DFT results

According to r2SCAN+rVV10, Bi₂HgTe₄ (bismuth mercury telluride) [P3m1, #156] has a formation energy per atom of -0.20 eV/atom.
According to DFT-r2SCAN, BaSbO3 [C2/c] has a formation energy per atom of -2.20 eV/atom.
At the DFT-r2SCAN level, U₂O₅ (uranium oxide) [P6₃/mmc, #194] shows a formation energy per atom of -3.42 eV/atom.
Measurements on CrF2 (P21/c) find a formation enthalpy of -778 kJ/mol (298 K). At the r2SCAN+U+rVV10 level, CrF2 [I41/a] shows a formation energy per atom of -2.64 eV/atom.